DFT (PBEsol) gives CuAgGa4As2Te4 (#21) a shear sound speed (polycrystalline) of 2.061 km/s and an elastic-constant Debye temperature T_D of 230.6 K.
DFT (PBEsol) predicts that Co3CuAl2 (P4mm) has a shear sound speed (polycrystalline) of 3.502 km/s and an elastic-constant Debye temperature T_D of 517.6 K.
DFT (PBEsol) predicts that Ga3Al3As4Sb2 (#8) has a shear sound speed (polycrystalline) of 2.736 km/s and an elastic-constant Debye temperature T_D of 310.9 K.
PET-OMAD-S+D3(BJ) (machine-learned potential) gives Cu2ZrSeS2 (#8) a shear sound speed (polycrystalline) of 2.209 km/s and an elastic-constant Debye temperature T_D of 282.1 K.
PET-OMAD-S (machine-learned potential) gives CdZn2HgSeTe3 (#8) a shear sound speed (polycrystalline) of 1.645 km/s and an elastic-constant Debye temperature T_D of 177.8 K.
DFT (PBEsol) gives SrCaNCl (#166) a shear sound speed (polycrystalline) of 3.144 km/s and an elastic-constant Debye temperature T_D of 380.4 K.
SevenNet-0 (machine-learned potential) predicts that InGa3Sb4 (#25) has a shear sound speed (polycrystalline) of 1.643 km/s and an elastic-constant Debye temperature T_D of 173.5 K.
DFT-LDA predicts that Ba3MgO4 (Pm-3m) has a shear sound speed (polycrystalline) of 2.841 km/s and an elastic-constant Debye temperature T_D of 356.9 K.